Calculated properties

| Crystal | Space group | System | Functional | Remark | Result |
|---|---|---|---|---|---|
| orthorhombic Nb$_{7}$B$_{4}$C$_{4}$ | Immm | r2SCAN structure, axes a < b < c | r2SCAN + Boltzmann transport with a constant relaxation time | this method missed its lab check on Hall coefficients for a constant mean free path; so anisotropic that a polycrystal's value can lie far from the mean | ordinary low-field Hall coefficient R$_{H}$ for B ∥ a at 295 K (negative for electrons) -5.86 ×10⁻¹⁰ m³/C; weak-field ordinary Hall coefficient at 295 K with the magnetic field along the b axis -6.21 ×10⁻¹⁰ m³/C; ordinary part of the weak-field Hall coefficient at 295 K for H//c (R$_{H}$ < 0 if electron-like) -4.36 ×10⁻¹⁰ m³/C; ordinary Hall effect (OHE) coefficient averaged over orientations at 295 K (weak field, negative for electrons) -5.48 ×10⁻¹⁰ m³/C |
| monoclinic tantalum trisulphide (TaS$_{3}$) | C2/m | r2SCAN structure, axes b < c < a | LAK + Boltzmann transport with a constant relaxation time | the same calculation in r2SCAN missed its lab check on Hall coefficients for a constant mean free path; without dispersion, so weakly bound layers or chains may lie too far apart; the mean Hall coefficient's sign depends on the scattering that is assumed; may not be converged; so anisotropic that a polycrystal's value can lie far from the mean; numerically unsure, as it hardly conducts in one direction | ordinary Hall effect (OHE) coefficient averaged over orientations at 295 K (weak field, negative for electrons) -22.0 ×10⁻¹⁰ m³/C |
| hexagonal Mg$_{3}$Pt | P6$_{3}$cm | r2SCAN structure | HSE06 + Boltzmann transport with a constant relaxation time | the same calculation in r2SCAN missed its lab check on Hall coefficients for a constant mean free path; may not be converged | ordinary low-field Hall coefficient R$_{H}$ for B ∥ a at 295 K (negative for electrons) 3.31 ×10⁻¹⁰ m³/C; ordinary part of the weak-field Hall coefficient at 295 K for H//c (R$_{H}$ < 0 if electron-like) 0.366 ×10⁻¹⁰ m³/C; ordinary Hall effect (OHE) coefficient averaged over orientations at 295 K (weak field, negative for electrons) 2.33 ×10⁻¹⁰ m³/C |
| orthorhombic LuPdGe | Imm2 | r2SCAN structure, axes a < c < b | PBEsol + Boltzmann transport with a constant relaxation time | the same calculation in r2SCAN missed its lab check on Hall coefficients for a constant mean free path; so anisotropic that a polycrystal's value can lie far from the mean | ordinary low-field Hall coefficient R$_{H}$ for B ∥ a at 295 K (negative for electrons) 2.62 ×10⁻¹⁰ m³/C; weak-field ordinary Hall coefficient at 295 K with the magnetic field along the b axis 13.5 ×10⁻¹⁰ m³/C; ordinary part of the weak-field Hall coefficient at 295 K for H//c (R$_{H}$ < 0 if electron-like) 7.79 ×10⁻¹⁰ m³/C; ordinary Hall effect (OHE) coefficient averaged over orientations at 295 K (weak field, negative for electrons) 7.97 ×10⁻¹⁰ m³/C |
| orthorhombic YPtGe$_{2}$ | Immm | r2SCAN structure, axes a < b < c | r2SCAN with spin–orbit coupling + Boltzmann transport with a constant mean free path | the same calculation in r2SCAN missed its lab check; so anisotropic that a polycrystal's value can lie far from the mean | ordinary low-field Hall coefficient R$_{H}$ for B ∥ a at 295 K (negative for electrons) 3.43 ×10⁻¹⁰ m³/C; weak-field ordinary Hall coefficient at 295 K with the magnetic field along the b axis 3.54 ×10⁻¹⁰ m³/C; ordinary part of the weak-field Hall coefficient at 295 K for H//c (R$_{H}$ < 0 if electron-like) 7.91 ×10⁻¹⁰ m³/C; ordinary Hall effect (OHE) coefficient averaged over orientations at 295 K (weak field, negative for electrons) 4.96 ×10⁻¹⁰ m³/C |